First-principles data

crystal; space group; case; method; remark; result
calcium magnesium vanadium oxide (CaMg6VO8); P4/mmm; neutral O monovacancy (next to 1 Ca and 5 Mg), 32-atom cell; PBE0-1/3; -; "calculated energy gap between occupied and unoccupied states 4.025 eV; net spin magnetisation per cell 6 μB; max. atomic spin moment m_s 2.414 μB"
W3MoS6Te2; P3m1; neutral Te vacancy (next to 3 W), 36-atom cell; HSE06+D3(BJ); -; calculated energy gap between occupied and unoccupied states 0.054 eV
BC8 silicon; -; C at a substitutional site, 1 in 64; N12; -; calculated energy gap between occupied and unoccupied states 0.000 eV
manganese pyrovanadate; P-1; neutral vanadium-on-Mn antisite, 66-atom cell; HSE12; -; "calculated energy gap between occupied and unoccupied states 1.658 eV; net spin magnetisation per cell 58 μB; max. atomic spin moment m_s 4.575 μB"
2H-ScCuO2; -; Hg-for-Cu substitution, 1 in 8; evGW0@r²SCAN; -; calculated energy gap between occupied and unoccupied states 1.139 eV
In3Al4AsSb6; R3m; neutral In monovacancy (next to 1 As and 3 Sb), 42-atom cell; r²SCAN+D3(BJ); doubtful: the moment doesn't fit the electron count, so bands are partly filled on this k-mesh; calculated energy gap between occupied and unoccupied states 0.000 eV
PdSe2O5; C2/c; Ag-for-Pd substitution, 1 in 4; DSH; -; "calculated energy gap between occupied and unoccupied states 3.391 eV; net spin magnetisation per cell 1 μB; max. atomic spin moment m_s 0.573 μB"
2H-molybdenum ditelluride; -; Ir-for-Mo substitution, 1 in 8; SCAN+rVV10; -; calculated energy gap between occupied and unoccupied states 0.000 eV
In3Ga3AlSb7; Cm; neutral H interstitial, 42-atom cell; HSEsol; -; calculated energy gap between occupied and unoccupied states 0.000 eV
Ge8SSe2Te5; P1; neutral Se vacancy (site 2 of 2), 48-atom cell; DFT-PBEsol; -; calculated energy gap between occupied and unoccupied states 0.000 eV
KNaS; P4/nmm; neutral K vacancy, 24-atom cell; hybrid DFT (HSE06); doubtful: the run may have ended in a false, metastable or unconverged electronic or spin state; "calculated energy gap between occupied and unoccupied states 0.000 eV; max. atomic spin moment m_s 0.143 μB"
Ga2Al6As5Sb3; Cm; neutral Sb monovacancy (site 2 of 3), 48-atom cell; DFT (r2SCAN); -; calculated energy gap between occupied and unoccupied states 0.000 eV
CaAuAs; P31m; -; LAK; -; calculated energy gap between occupied and unoccupied states 0.000 eV
SnMoSe4; -; Te substituting for Se (next to 2 Mo and 1 Sn) in a sheet, 1 in 24; HISS; -; calculated energy gap between occupied and unoccupied states 0.000 eV
Fr2BeSe2; Ibam; Cu substituting for Be, 1 in 6; Hartree-Fock; -; calculated energy gap between occupied and unoccupied states 7.693 eV
CaSbO4; P-1; Cl-for-O substitution (site 2 of 4), 1 in 16; GW (G₀W₀@r²SCAN); -; calculated energy gap between occupied and unoccupied states 2.082 eV